Simulation summary

Within RPBE, Re diffusion along the Σ5 (210)[001] symmetric tilt grain boundary in fcc Rh (remark: the same calculation in r2SCAN missed its lab check; not relaxed in its magnetic state) is found to have a segregation energy relative to the most stable site in bulk Rh (negative = favourable) of -0.09 eV.